First-principles data

compound & space group & functional & result \\
\hline
Cs3TlAs2 & Ibam & r2SCAN+rVV10 & field gradient Vzz (Tl) 1.52 ×10²¹ V/m²; field gradient's asymmetry (Tl) 0.92; field gradient Vzz (As) -21.6 ×10²¹ V/m²; field gradient's asymmetry (As) 0.16; quadrupole coupling size (As) 163 MHz; highest NQR line (As) 81.6 MHz \\
V6CoAl & Pm-3 & r2SCAN meta-GGA & field gradient Vzz (V) 3.47 ×10²¹ V/m²; field gradient's asymmetry (V) 0.46; quadrupole coupling size (V) 4.36 MHz; highest NQR line (V) 0.915 MHz; field gradient Vzz (Co) 0.00 ×10²¹ V/m²; field gradient Vzz (Al) 0.00 ×10²¹ V/m² \\
C6H12N2O5 & C2/c & r2SCAN+rVV10 & field gradient Vzz (N) -7.56 ×10²¹ V/m²; field gradient's asymmetry (N) 0.37; quadrupole coupling size (N) 3.74 MHz; highest NQR line (N) 3.15 MHz \\
neodymium manganese vanadium oxide (NdMn$_{3}$V$_{4}$O$_{12}$) & R$\bar{3}$ & r2SCAN+U & field gradient Vzz (Mn) 10.9 ×10²¹ V/m²; field gradient's asymmetry (Mn) 0.33; quadrupole coupling size (Mn) 86.7 MHz; highest NQR line (Mn) 25.5 MHz \\